Calculated properties

When Pd3 Ru1 Te6 (space group Cm) is calculated with DFT-PBEsol, the mean distance from the Ru site to its 6 nearest neighbours is 2.612 Å.